Simulation summary

At the a mean-field microkinetic model on optB88-vdW//rev-vdW-DF2 (worse than guessing on published processes) level, thermal ALD of Ir on Ir(211) from Ir(acac)(CO)2, then H2 (doses: 10 Pa for 2 s then 100 Pa for 10 s, with 5 s purges, acac: acetylacetonate) (remark: this model missed its lab check; every site acts as a step edge in the model; the precursor already loosens a ligand as it lands; the model has no sink for the precursor's carbon, so any that stays limits growth; no growth of Ir, with solid C favoured; that may be false, as this functional puts deposition too far uphill) shows a net Ir growth per cycle (100 °C) of 0.00 atoms/nm².